DFT results

- hydrogen atom adsorbed on the clean (110) facet of GaAs, coverage 0.74 per nm²: r²SCAN+rVV10 closest bonding distance of adsorbate H to surface As 1.51 Å